According to r²SCAN, interstitial H in amorphous In-Zn-O with an In/Zn atomic ratio of 1/5 (two H–Zn bonds (1.63 Å, 1.64 Å), first O neighbour of H at 2.41 Å, defect in the -1 charge state) (remark: a learned potential made the glass; this method's wavenumbers just missed their lab check) has a highest H vibrational frequency in the harmonic approximation of 1625 cm-1 and a Bader atomic charge of H of -0.40 e.

According to r²SCAN, H interstitial in amorphous In-Ga-Zn-O (In:Ga:Zn = 1:3:6) (charge state -1, H–Ga bond 1.60 Å, H–Zn bonds 1.96 and 2.06 Å, shortest H–O distance 2.53 Å) (remark: a learned potential made the glass; this method's wavenumbers just missed their lab check) has a highest H vibrational frequency in the harmonic approximation of 1754 cm-1 and a Bader atomic charge of H of -0.44 e.